{"formula": "amorphous SiO₂ with a free OH coverage of 1.4 per nm²", "case": "ligand transfer O* + NbF5 → O-NbF4* + F*, which hands F to a top Si atom (originally bonded to 4 O), 1.45 nm² supercell", "xc": "r2SCAN+rVV10", "remark": "one patch of a glass that a learned potential made; the site is in a strained three-membered ring; the surface is metastable, as it has a lower form", "fluorine-silicon distance in the transition-state geometry, for the bond that forms [Å]": 1.69, "niobium-oxygen distance in the transition-state geometry, for the bond that forms [Å]": 2.19, "interatomic Nb-F distance in the activated complex (bond cleaved by the reaction) [Å]": 2.47, "ν_imag of the transition state (lower bound) [cm⁻¹]": 85}